Relaxed structures from a DFT study of Sn on Ga's site at the perfect screw dislocation in GaAs (F-43m)

They can include metastable forms and reference structures, such as a clean host or a free molecule. Learned potentials proposed many of the starting structures, and made any amorphous part.

The defect in the dipole's cell (As288Ga287Sn, charge +1), relaxed in r2SCAN:
576
Lattice="21.2493 -19.6576 2.0034 20.655 19.6576 -2.0062 0 0 16.0337" pbc="T T T"
Ga 30.109 10.238 -0.977
As 27.777 9.473 -0.758
Ga 13.837 6.888 -0.674
As 13.842 9.342 -0.744
As 25.462 6.206 -0.568
Ga 16.154 10.178 -0.595
Ga 23.121 10.267 -0.569
As 16.154 12.634 -0.56
Ga 25.43 13.56 -0.594
As 18.507 6.127 -0.504
Ga 20.815 6.971 -0.488
As 20.808 9.425 -0.529
As 23.114 12.722 -0.507
Ga 18.463 13.476 -0.473
Ga 18.533 3.676 -0.361
As 18.441 15.93 -0.326
Ga 20.741 16.785 -0.297
Ga 40.737 0.403 0.023
As 20.665 19.233 -0.032
Ga 5.791 0.482 0.111
Ga 30.03 0.566 0.282
As 25.698 -3.665 0.391
Ga 14.122 -2.955 0.382
As 5.689 2.921 0.385
Ga 35.99 3.61 0.426
Ga 28.026 -2.872 0.487
As 33.68 2.735 0.595
Ga 8.004 3.693 0.622
As 11.854 -3.882 0.692
As 8.009 6.159 0.736
As 30.406 -6.953 0.842
Ga 11.813 -6.297 0.77
Ga 31.3 6.969 0.898
As 10.336 9.397 0.987
As 31.296 9.422 0.978
As 9.461 -6.967 1.116
Ga 10.329 6.935 1.066
Ga 32.714 -6.154 1.201
As 28.948 6.279 1.214
Ga 12.666 10.17 1.212
As 32.703 -3.666 1.292
As 12.725 2.783 1.332
Ga 29.011 3.866 1.283
Ga 26.616 10.284 1.291
As 15.015 6.091 1.376
Ga 24.293 7.01 1.45
As 17.323 9.38 1.427
As 24.294 9.462 1.42
As 26.617 12.744 1.362
Ga 14.982 13.448 1.43
Ga 7.042 -2.767 1.526
Ga 15.027 3.634 1.522
As 21.986 6.163 1.526
Ga 17.328 6.925 1.477
Ga 19.634 10.22 1.476
As 19.624 12.674 1.526
Ga 21.934 13.517 1.522
As 4.74 -3.639 1.583
Ga 35.038 -2.927 1.583
As 26.663 3.051 1.576
As 10.711 -0.569 1.659
As 19.703 2.854 1.682
Ga 21.998 3.711 1.667
As 21.9 15.969 1.679
As 34.898 -0.482 1.9
Ga 12.943 0.369 1.918
Sn 26.611 0.446 1.919
As 17.497 -0.453 2.025
As 24.202 -0.454 1.982
Ga 2.287 0.438 2.002
Ga 19.784 0.409 1.972
Ga 37.226 0.376 2.002
As 6.958 -0.333 2.095
As 20.01 -16.806 2.29
Ga 22.314 -15.954 2.307
As 22.179 -3.708 2.294
Ga 17.567 -2.904 2.277
Ga 24.487 -2.9 2.342
As 22.285 -13.5 2.445
As 19.916 -6.995 2.444
As 15.268 -3.752 2.404
As 37.173 2.815 2.383
Ga 4.536 3.728 2.407
Ga 17.629 -12.745 2.489
Ga 24.597 -12.666 2.519
As 17.619 -10.288 2.542
Ga 19.932 -9.451 2.493
Ga 15.282 -6.205 2.539
Ga 22.225 -6.163 2.451
As 15.312 -13.584 2.586
As 24.593 -10.207 2.55
As 26.91 -6.912 2.612
As 29.274 -3.64 2.627
Ga 10.612 -2.914 2.611
Ga 26.906 -9.37 2.684
As 9.176 3.011 2.724
Ga 32.496 3.644 2.735
Ga 12.972 -9.472 2.756
As 12.971 -7.025 2.771
Ga 29.243 -6.116 2.791
As 32.482 6.107 2.83
Ga 30.098 0.622 2.884
Ga 30.114 10.253 3.036
Ga 9.076 0.606 3.068
As 11.522 6.106 3.139
As 33.92 -7.035 3.201
Ga 8.29 -6.098 3.186
Ga 11.523 3.639 3.232
As 30.14 3.02 3.255
Ga 13.839 6.917 3.338
Ga 27.783 7.02 3.279
As 13.831 9.378 3.269
As 27.784 9.472 3.269
As 8.315 -3.629 3.36
Ga 31.58 -2.924 3.359
Ga 16.15 10.19 3.413
Ga 23.117 10.259 3.442
As 16.144 12.646 3.449
Ga 25.426 13.551 3.407
As 18.5 6.115 3.505
As 25.461 6.213 3.454
Ga 20.809 6.963 3.521
As 20.805 9.417 3.479
As 23.112 12.712 3.499
Ga 18.455 13.485 3.537
As 36.223 -3.755 3.569
Ga 3.545 -2.833 3.647
As 16.214 2.811 3.586
Ga 25.459 3.77 3.608
Ga 38.525 -2.905 3.695
As 23.172 2.893 3.691
Ga 18.521 3.661 3.652
As 18.427 15.94 3.687
Ga 20.728 16.792 3.717
As 38.459 -0.453 3.945
As 3.388 -0.395 3.99
As 20.938 -0.427 4.006
As 28.02 -0.346 4.001
Ga 16.258 0.373 3.969
Ga 40.752 0.403 3.999
Ga 23.2 0.452 4.009
As 20.638 19.24 3.993
As 13.933 -0.484 4.069
Ga 5.655 0.438 4.075
Ga 33.923 0.375 4.052
As 23.482 -16.772 4.287
Ga 18.831 -15.999 4.326
As 18.732 -3.73 4.296
Ga 21.029 -2.879 4.273
As 31.694 -0.578 4.309
Ga 18.76 -6.184 4.444
As 25.692 -3.65 4.41
Ga 14.077 -2.927 4.389
As 5.71 2.906 4.395
As 18.803 -13.543 4.472
As 25.762 -13.476 4.53
Ga 21.115 -12.701 4.458
As 21.105 -10.244 4.5
Ga 23.419 -9.407 4.538
As 16.452 -7.023 4.529
As 23.408 -6.948 4.481
Ga 28.007 -2.823 4.485
Ga 35.993 3.636 4.452
Ga 14.153 -12.76 4.637
Ga 16.46 -9.477 4.564
Ga 25.725 -6.116 4.573
As 33.687 2.787 4.639
Ga 28.075 -12.66 4.702
As 14.148 -10.309 4.71
As 28.076 -10.206 4.711
As 11.744 -3.662 4.678
Ga 7.998 3.83 4.682
Ga 11.761 -6.146 4.772
As 7.988 6.252 4.76
Ga 30.402 -9.431 4.94
As 30.413 -6.975 4.859
Ga 31.287 6.942 4.902
As 10.339 9.409 4.997
As 31.29 9.402 4.981
As 9.452 -6.944 5.134
Ga 10.333 6.951 5.073
Ga 32.765 -6.305 5.202
As 28.964 6.166 5.237
As 32.81 -3.888 5.282
Ga 12.665 10.181 5.255
Ga 26.603 10.295 5.298
As 12.719 2.733 5.37
Ga 28.96 3.704 5.357
As 15.01 6.073 5.38
As 17.321 9.377 5.43
As 24.289 9.46 5.432
As 26.6 12.744 5.374
Ga 7.061 -2.811 5.5
Ga 15.024 3.609 5.538
As 21.981 6.162 5.535
Ga 17.323 6.918 5.485
Ga 24.287 7.008 5.469
Ga 19.635 10.219 5.482
As 19.629 12.676 5.529
Ga 14.982 13.445 5.453
Ga 21.941 13.522 5.527
As 4.747 -3.655 5.583
Ga 35.08 -2.956 5.59
As 26.642 2.931 5.595
Ga 9.041 0.553 5.673
As 19.703 2.852 5.688
Ga 22 3.711 5.678
As 21.912 15.976 5.68
As 35.148 -0.506 5.934
Ga 26.718 0.497 5.911
As 17.488 -0.463 5.974
As 6.833 -0.391 6.025
As 24.429 -0.386 5.995
Ga 2.279 0.438 6.048
Ga 19.763 0.404 5.956
Ga 37.39 0.378 6.017
Ga 12.849 0.328 6.133
As 20.01 -16.808 6.294
Ga 22.312 -15.961 6.309
As 22.204 -3.686 6.31
Ga 17.556 -2.91 6.272
As 15.259 -3.763 6.385
Ga 24.505 -2.833 6.356
As 37.2 2.812 6.385
Ga 4.532 3.727 6.389
As 22.288 -13.507 6.451
Ga 17.635 -12.733 6.502
Ga 24.598 -12.668 6.528
Ga 19.938 -9.441 6.505
As 19.926 -6.984 6.458
Ga 15.277 -6.216 6.534
Ga 22.237 -6.144 6.463
As 15.32 -13.566 6.608
As 17.625 -10.277 6.556
As 24.589 -10.213 6.558
As 26.899 -6.936 6.616
As 29.229 -3.668 6.611
Ga 12.964 -9.482 6.73
Ga 26.907 -9.396 6.687
As 12.96 -7.028 6.718
As 9.17 2.866 6.655
Ga 29.221 -6.128 6.791
Ga 10.61 -3.016 6.825
Ga 32.44 3.647 6.78
As 32.463 6.109 6.846
As 31.651 -0.589 6.902
Ga 30.108 10.235 7.042
As 10.695 -0.591 7.083
As 11.507 6.099 7.141
Ga 8.269 -6.106 7.207
Ga 31.571 -3.016 7.165
Ga 11.478 3.637 7.207
Ga 27.771 7.025 7.25
As 33.914 -7.024 7.272
As 30.128 2.875 7.336
Ga 13.837 6.888 7.342
As 13.843 9.341 7.273
As 27.776 9.469 7.259
As 8.272 -3.65 7.401
Ga 16.154 10.179 7.421
Ga 25.43 13.56 7.423
As 18.507 6.126 7.514
As 25.463 6.189 7.455
Ga 20.814 6.97 7.532
As 20.808 9.424 7.488
Ga 23.12 10.269 7.451
As 16.154 12.634 7.457
As 23.113 12.723 7.51
Ga 18.463 13.477 7.544
As 36.217 -3.759 7.606
Ga 3.562 -2.825 7.648
As 16.238 2.817 7.602
Ga 25.472 3.738 7.608
Ga 38.516 -2.907 7.72
As 23.171 2.891 7.696
Ga 18.533 3.675 7.659
As 18.441 15.93 7.691
Ga 20.741 16.785 7.72
Ga 33.809 0.331 7.853
Ga 23.216 0.443 7.95
As 38.455 -0.46 8.018
As 3.487 -0.382 8.002
As 20.926 -0.42 7.993
As 27.789 -0.392 7.978
Ga 16.421 0.381 7.974
Ga 40.736 0.403 8.04
As 20.665 19.233 7.984
As 14.183 -0.506 8.058
Ga 5.791 0.482 8.128
As 23.475 -16.769 8.299
Ga 18.843 -15.988 8.335
As 18.719 -3.722 8.301
Ga 21.017 -2.87 8.273
Ga 29.999 0.561 8.313
As 25.697 -3.661 8.413
Ga 14.121 -2.955 8.399
As 5.689 2.921 8.402
Ga 35.986 3.61 8.443
As 18.811 -13.537 8.48
As 25.765 -13.475 8.542
Ga 21.121 -12.698 8.464
As 21.108 -10.244 8.507
Ga 23.421 -9.407 8.547
As 16.44 -7.015 8.538
As 23.409 -6.951 8.49
Ga 18.751 -6.178 8.45
Ga 28.009 -2.818 8.502
Ga 16.449 -9.472 8.573
Ga 25.723 -6.118 8.579
As 33.677 2.735 8.614
Ga 8.004 3.692 8.639
Ga 14.136 -12.745 8.65
Ga 28.071 -12.637 8.746
As 14.127 -10.283 8.718
As 28.076 -10.187 8.736
As 11.853 -3.883 8.709
Ga 11.812 -6.298 8.788
As 8.009 6.159 8.753
As 30.405 -6.953 8.862
Ga 31.289 6.959 8.917
Ga 30.409 -9.419 8.953
As 10.336 9.396 9.003
As 31.293 9.415 8.995
As 9.461 -6.969 9.134
Ga 10.329 6.935 9.082
Ga 32.712 -6.149 9.219
As 28.942 6.259 9.231
Ga 12.666 10.171 9.229
As 32.699 -3.662 9.312
As 12.725 2.783 9.348
Ga 28.95 3.839 9.308
Ga 26.615 10.284 9.307
As 15.015 6.092 9.393
As 17.322 9.38 9.443
As 24.294 9.46 9.437
As 26.617 12.743 9.379
Ga 14.982 13.449 9.446
Ga 7.041 -2.767 9.543
Ga 15.026 3.634 9.539
As 21.987 6.161 9.542
Ga 17.327 6.925 9.494
Ga 24.297 7.007 9.465
Ga 19.634 10.221 9.493
As 19.624 12.675 9.543
Ga 21.933 13.518 9.539
As 4.74 -3.639 9.6
Ga 35.034 -2.926 9.6
As 26.661 2.912 9.594
As 10.71 -0.569 9.675
As 19.706 2.853 9.699
Ga 22.004 3.707 9.683
As 21.9 15.969 9.696
As 34.892 -0.481 9.917
Ga 12.942 0.368 9.935
Ga 26.599 0.446 9.916
As 17.499 -0.453 10.042
As 24.336 -0.398 10
Ga 2.287 0.438 10.019
Ga 19.788 0.407 9.988
Ga 37.221 0.376 10.019
As 6.958 -0.333 10.112
As 20.01 -16.806 10.307
Ga 22.313 -15.954 10.324
As 22.192 -3.694 10.308
Ga 17.567 -2.904 10.294
Ga 24.49 -2.839 10.347
As 15.268 -3.753 10.421
As 37.172 2.816 10.399
Ga 4.536 3.728 10.424
As 22.285 -13.5 10.462
Ga 17.629 -12.744 10.506
Ga 24.597 -12.665 10.536
Ga 19.934 -9.447 10.51
As 19.921 -6.99 10.461
Ga 22.229 -6.149 10.467
As 15.312 -13.584 10.604
As 17.62 -10.286 10.559
As 24.593 -10.206 10.567
As 26.91 -6.909 10.628
Ga 15.28 -6.206 10.556
As 29.268 -3.631 10.634
Ga 10.611 -2.914 10.628
Ga 26.906 -9.367 10.701
As 9.176 3.011 10.741
Ga 12.969 -9.475 10.773
As 12.97 -7.027 10.788
Ga 29.24 -6.104 10.806
Ga 32.482 3.642 10.752
As 32.479 6.105 10.846
Ga 30.033 0.61 10.921
Ga 9.076 0.606 11.085
Ga 30.113 10.252 11.052
As 33.92 -7.034 11.216
Ga 8.29 -6.099 11.202
Ga 11.523 3.639 11.248
As 11.522 6.106 11.155
As 30.131 3.013 11.262
Ga 27.78 7.018 11.288
As 13.831 9.379 11.285
As 27.784 9.47 11.284
As 8.315 -3.629 11.377
Ga 31.568 -2.915 11.378
Ga 13.839 6.917 11.354
Ga 16.15 10.191 11.43
Ga 25.427 13.551 11.423
As 18.5 6.116 11.521
As 25.465 6.198 11.462
Ga 20.809 6.964 11.534
As 20.805 9.417 11.494
Ga 23.118 10.26 11.456
As 16.144 12.647 11.465
As 23.112 12.713 11.515
As 36.223 -3.754 11.584
As 16.213 2.811 11.602
Ga 25.478 3.748 11.571
Ga 18.455 13.485 11.554
Ga 38.525 -2.904 11.712
Ga 3.545 -2.833 11.664
As 23.181 2.894 11.704
Ga 18.521 3.661 11.664
As 18.427 15.94 11.703
Ga 20.728 16.792 11.734
As 27.912 -0.34 11.885
As 38.459 -0.453 11.96
As 3.388 -0.395 12.007
As 20.954 -0.423 12.015
Ga 16.257 0.373 11.982
Ga 23.225 0.447 11.977
Ga 40.753 0.403 12.015
As 20.638 19.24 12.009
As 13.932 -0.483 12.086
Ga 5.655 0.438 12.092
Ga 33.906 0.371 12.068
As 23.483 -16.772 12.303
Ga 18.83 -15.998 12.342
As 18.735 -3.728 12.312
Ga 21.032 -2.873 12.282
As 31.671 -0.567 12.327
As 25.688 -3.644 12.412
Ga 14.077 -2.927 12.406
As 5.71 2.906 12.412
As 18.803 -13.543 12.489
As 25.762 -13.476 12.547
Ga 21.115 -12.7 12.474
As 21.105 -10.242 12.516
As 16.453 -7.022 12.545
As 23.41 -6.945 12.495
Ga 18.761 -6.182 12.459
Ga 27.988 -2.777 12.467
Ga 35.992 3.636 12.468
Ga 16.459 -9.476 12.58
Ga 23.419 -9.404 12.554
Ga 25.724 -6.106 12.586
Ga 14.15 -12.761 12.654
Ga 28.075 -12.659 12.719
As 14.147 -10.31 12.726
As 28.076 -10.206 12.726
As 11.744 -3.663 12.694
As 33.686 2.787 12.651
Ga 7.998 3.83 12.699
Ga 11.76 -6.147 12.788
As 7.988 6.252 12.777
As 30.414 -6.976 12.87
Ga 31.289 6.944 12.916
Ga 30.403 -9.431 12.955
As 10.339 9.409 13.013
As 31.29 9.403 12.997
Ga 10.333 6.951 13.089
As 9.452 -6.944 13.15
Ga 32.765 -6.303 13.216
As 28.965 6.17 13.25
As 32.809 -3.886 13.294
Ga 12.665 10.181 13.271
Ga 26.603 10.295 13.312
As 12.719 2.734 13.387
Ga 28.962 3.709 13.357
As 15.01 6.074 13.397
As 17.321 9.377 13.447
As 24.29 9.459 13.445
As 26.601 12.744 13.39
Ga 7.062 -2.81 13.517
As 21.981 6.165 13.548
Ga 17.323 6.919 13.5
Ga 24.289 7.008 13.468
Ga 19.635 10.22 13.498
As 19.629 12.676 13.546
Ga 14.982 13.445 13.469
Ga 21.941 13.522 13.543
As 4.747 -3.655 13.599
Ga 35.079 -2.957 13.606
As 26.642 2.94 13.593
Ga 15.024 3.61 13.554
Ga 9.041 0.554 13.69
As 19.702 2.854 13.701
Ga 21.999 3.715 13.676
As 21.912 15.976 13.696
Ga 26.715 0.506 13.826
As 35.149 -0.505 13.942
As 17.488 -0.462 13.987
As 6.833 -0.391 14.042
As 24.431 -0.385 13.996
Ga 19.763 0.405 13.955
Ga 37.391 0.379 14.03
Ga 12.849 0.328 14.15
Ga 2.279 0.438 14.065
As 20.01 -16.808 14.31
Ga 22.313 -15.961 14.326
As 22.206 -3.685 14.323
Ga 17.557 -2.909 14.286
As 15.26 -3.762 14.401
Ga 24.507 -2.831 14.359
As 37.2 2.812 14.4
Ga 4.532 3.727 14.406
As 22.288 -13.506 14.467
Ga 17.634 -12.733 14.518
Ga 24.599 -12.667 14.545
Ga 19.938 -9.44 14.521
As 19.927 -6.983 14.474
Ga 15.277 -6.215 14.55
Ga 22.238 -6.144 14.477
As 15.32 -13.566 14.624
As 17.625 -10.277 14.572
As 24.589 -10.212 14.574
As 26.9 -6.935 14.628
As 29.231 -3.669 14.603
Ga 12.964 -9.481 14.746
Ga 26.907 -9.394 14.702
As 12.96 -7.027 14.735
As 9.17 2.867 14.672
Ga 29.223 -6.129 14.8
Ga 10.61 -3.015 14.841
Ga 32.453 3.648 14.789
As 31.67 -0.6 14.915
As 32.464 6.111 14.861
As 10.696 -0.591 15.1
Ga 8.269 -6.106 15.223
Ga 31.568 -3.026 15.181
Ga 11.478 3.638 15.223
As 11.507 6.1 15.158
As 33.914 -7.024 15.287
As 30.135 2.877 15.34
Ga 27.776 7.03 15.259
As 8.273 -3.65 15.418
As 36.217 -3.759 15.621
As 16.238 2.817 15.619
Ga 25.454 3.76 15.576
Ga 38.517 -2.907 15.736
Ga 3.562 -2.825 15.665
As 23.163 2.902 15.708
As 27.852 -0.447 15.878
Ga 33.823 0.33 15.868
Ga 23.186 0.456 15.912
As 38.455 -0.46 16.032
As 3.487 -0.382 16.019
As 20.91 -0.422 16.003
Ga 16.422 0.382 15.988
As 14.185 -0.505 16.074
As 23.475 -16.769 16.316
As 18.718 -3.723 16.317
Ga 21.017 -2.874 16.283
Ga 18.844 -15.988 16.351
As 18.811 -13.537 16.496
Ga 21.121 -12.699 16.48
As 21.109 -10.244 16.524
As 23.409 -6.952 16.506
Ga 18.75 -6.179 16.466
As 25.765 -13.475 16.558
Ga 16.45 -9.472 16.589
Ga 23.421 -9.409 16.563
As 16.44 -7.015 16.555
Ga 25.725 -6.126 16.594
Ga 14.138 -12.744 16.666
As 14.127 -10.282 16.735
Ga 28.072 -12.637 16.763
As 28.077 -10.186 16.752
Ga 30.41 -9.42 16.969
